Calculated properties

binary-encounter-Bethe (BEB) theory on Hartree-Fock orbitals with an ωB97M-V threshold predicts that gaseous RuCpMe (name: (cyclopentadienyl)(methyl)ruthenium) (remark: not checked against measurements; Hartree-Fock's electronic state may differ from DFT's) has a 8 eV total electron ionisation (EI) cross-section of 0.207 Å², a 10 eV total electron ionisation (EI) cross-section of 0.776 Å², a 12 eV total electron ionisation (EI) cross-section of 2.02 Å², a 15 eV total electron ionisation (EI) cross-section of 4.17 Å², a 20 eV total electron ionisation (EI) cross-section of 8.33 Å² and a 30 eV total electron ionisation (EI) cross-section of 14.2 Å².

binary-encounter-Bethe (BEB) theory on Hartree-Fock orbitals with an ωB97M-V threshold gives gaseous MoMe2 (name: dimethylmolybdenum) (remark: not checked against measurements; Hartree-Fock's electronic state may differ from DFT's) a 8 eV total electron ionisation (EI) cross-section of 0.0942 Å², a 10 eV total electron ionisation (EI) cross-section of 0.412 Å², a 12 eV total electron ionisation (EI) cross-section of 1.27 Å², a 15 eV total electron ionisation (EI) cross-section of 2.80 Å², a 20 eV total electron ionisation (EI) cross-section of 5.69 Å² and a 30 eV total electron ionisation (EI) cross-section of 9.23 Å².

binary-encounter-Bethe (BEB) theory on Hartree-Fock orbitals with an ωB97M-V threshold gives gaseous Al(vinyl)2 (name: divinylaluminium) (remark: not checked against measurements) a 8 eV total electron ionisation (EI) cross-section of 0.242 Å², a 10 eV total electron ionisation (EI) cross-section of 0.722 Å², a 12 eV total electron ionisation (EI) cross-section of 1.73 Å², a 15 eV total electron ionisation (EI) cross-section of 3.48 Å², a 20 eV total electron ionisation (EI) cross-section of 6.36 Å² and a 30 eV total electron ionisation (EI) cross-section of 10.3 Å².

binary-encounter-Bethe (BEB) theory on Hartree-Fock orbitals with an ωB97M-V threshold predicts that gaseous Sn(OMe) (name: methoxotin) (remark: not checked against measurements) has a 8 eV total electron ionisation (EI) cross-section of 0.406 Å², a 10 eV total electron ionisation (EI) cross-section of 0.986 Å², a 12 eV total electron ionisation (EI) cross-section of 1.60 Å², a 15 eV total electron ionisation (EI) cross-section of 2.73 Å², a 20 eV total electron ionisation (EI) cross-section of 4.55 Å² and a 30 eV total electron ionisation (EI) cross-section of 6.94 Å².

binary-encounter-Bethe (BEB) theory on Hartree-Fock orbitals with an ωB97M-V threshold gives gaseous ZrI (name: zirconium monoiodide) (remark: not checked against measurements; Hartree-Fock's electronic state may differ from DFT's; a ground state's spin is unsure) a 8 eV total electron ionisation (EI) cross-section of 0.508 Å², a 10 eV total electron ionisation (EI) cross-section of 1.51 Å², a 12 eV total electron ionisation (EI) cross-section of 3.32 Å², a 15 eV total electron ionisation (EI) cross-section of 5.80 Å², a 20 eV total electron ionisation (EI) cross-section of 8.51 Å² and a 30 eV total electron ionisation (EI) cross-section of 11.0 Å².

binary-encounter-Bethe (BEB) theory on Hartree-Fock orbitals with an ωB97M-V threshold gives gaseous BH(NMe2)2 (name: bis(dimethylamino)borane) (remark: not checked against measurements) a 8 eV total electron ionisation (EI) cross-section of 0.0270 Å², a 10 eV total electron ionisation (EI) cross-section of 0.420 Å², a 12 eV total electron ionisation (EI) cross-section of 0.918 Å², a 15 eV total electron ionisation (EI) cross-section of 2.12 Å², a 20 eV total electron ionisation (EI) cross-section of 5.70 Å² and a 30 eV total electron ionisation (EI) cross-section of 11.4 Å².

binary-encounter-Bethe (BEB) theory on Hartree-Fock orbitals with an ωB97M-V threshold predicts that gaseous GeEt (name: ethylgermanium) (remark: not checked against measurements) has a 8 eV total electron ionisation (EI) cross-section of 0.317 Å², a 10 eV total electron ionisation (EI) cross-section of 1.00 Å², a 12 eV total electron ionisation (EI) cross-section of 1.83 Å², a 15 eV total electron ionisation (EI) cross-section of 2.99 Å², a 20 eV total electron ionisation (EI) cross-section of 5.21 Å² and a 30 eV total electron ionisation (EI) cross-section of 8.04 Å².

binary-encounter-Bethe (BEB) theory on Hartree-Fock orbitals with an ωB97M-V threshold predicts that gaseous Mg(NEtMe)(OH) (name: (ethylmethylamido)(hydroxo)magnesium) (remark: not checked against measurements) has a 8 eV total electron ionisation (EI) cross-section of 0.124 Å², a 10 eV total electron ionisation (EI) cross-section of 0.603 Å², a 12 eV total electron ionisation (EI) cross-section of 1.06 Å², a 15 eV total electron ionisation (EI) cross-section of 2.45 Å², a 20 eV total electron ionisation (EI) cross-section of 5.57 Å² and a 30 eV total electron ionisation (EI) cross-section of 10.2 Å².